Ti3TaSi8 in Cm, no. 8, under uniaxial strain of +3.6% in the [010] direction, other dimensions fixed
functional: DFT (PBEsol)
avg. NN distance r_NN: 2.530 Å
distance from tantalum to the closest atom in its first coordination shell: 2.633 Å
maximum first-shell bond length around tantalum: 2.855 Å

AuSb2GaTe5 in P-3m1, no. 164, +3% [0001]/[1-100] shear strain
functional: rVV10
avg. NN distance r_NN: 2.995 Å
distance from tellurium to the closest atom in its first coordination shell: 2.908 Å
maximum first-shell bond length around tellurium: 3.232 Å

GaPb2BiO6 in Fm-3m, on the lattice of ScPb2BiO6
functional: DFT (PBE)
avg. NN distance r_NN: 2.228 Å
average of the 6 shortest interatomic distances from the Ga site: 2.030 Å

InGa2AlO6 in Cm, +2% uniaxial strain along [001], other dimensions held
functional: DFT (PBE)
avg. NN distance r_NN: 1.913 Å
distance from gallium to the closest atom in its first coordination shell: 1.858 Å
maximum first-shell bond length around gallium: 1.933 Å

Zr3Sc in Pm-3m, +2.25% shear strain between [110] and [001]
functional: DFT (PBE)
avg. NN distance r_NN: 3.178 Å
distance from scandium to the closest atom in its first coordination shell: 3.178 Å
maximum first-shell bond length around scandium: 3.229 Å

TaIr3 in Pm-3m, no. 221, at the lattice parameters of FeIr3
functional: DFT (PBE)
avg. NN distance r_NN: 2.705 Å
average of the 12 shortest interatomic distances from the Ta site: 2.705 Å

Ta5Nb3C8 in R3m, no. 160, under uniaxial strain of +1.5% in the [0001] direction, other dimensions fixed
functional: DFT (PBE)
avg. NN distance r_NN: 2.246 Å
distance from tantalum to the closest atom in its first coordination shell: 2.236 Å
maximum first-shell bond length around tantalum: 2.257 Å

GeSi2O6 in C2/c, no. 15, at the lattice parameters of SnSi2O6
functional: DFT (r2SCAN)
avg. NN distance r_NN: 1.659 Å
average of the 6 shortest interatomic distances from the Ge site: 1.989 Å

Si3C in R3m, no. 160, at the lattice parameters of Ge3C
functional: DFT (PBE)
avg. NN distance r_NN: 2.135 Å
average Si-site bond length (first coordination sphere): 2.271 Å

TaW4CN4 in P-6m2, no. 187, under biaxial strain of +3% in the (0001) plane, other dimensions fixed
functional: DFT (PBE)
avg. NN distance r_NN: 2.237 Å
distance from tantalum to the closest atom in its first coordination shell: 2.266 Å
maximum first-shell bond length around tantalum: 2.266 Å

LuSc5Ta2O14 in C2, +3.6% biaxial strain in the (001) plane, other dimensions held
functional: DFT (PBEsol)
avg. NN distance r_NN: 2.031 Å
distance from oxygen to the closest atom in its first coordination shell: 1.914 Å
maximum first-shell bond length around oxygen: 2.412 Å

SnBiGaSe4, sheet, on the lattice of SnBiSbSe4
functional: DFT (PBE)
avg. NN distance r_NN: 2.844 Å
height difference Δz between the highest and lowest atoms: 9.847 Å
average of the 6 shortest interatomic distances from the Ga site: 2.803 Å

WMoS4, ultrathin sheet, in-plane ε_xx = ε_yy = -1.5%
functional: DFT (PBEsol)
avg. NN distance r_NN: 2.385 Å
height difference Δz between the highest and lowest atoms: 3.162 Å
distance from molybdenum to the closest atom in its first coordination shell: 2.384 Å
maximum first-shell bond length around molybdenum: 2.388 Å

TiPtSi in F-43m, -2.4% biaxial strain in the (001) plane, other dimensions held
functional: DFT (PBE)
avg. NN distance r_NN: 2.514 Å
distance from platinum to the closest atom in its first coordination shell: 2.514 Å
maximum first-shell bond length around platinum: 2.514 Å

B4N3P in Cm, no. 8, under biaxial strain of +1.5% in the (001) plane, other dimensions fixed
functional: DFT (PBEsol)
avg. NN distance r_NN: 1.643 Å
distance from phosphorus to the closest atom in its first coordination shell: 1.811 Å
maximum first-shell bond length around phosphorus: 1.876 Å

Li2S in Fm-3m, no. 225, at the lattice parameters of Li2Se
functional: DFT (PBE)
avg. NN distance r_NN: 2.602 Å
average of the 8 shortest interatomic distances from the S site: 2.602 Å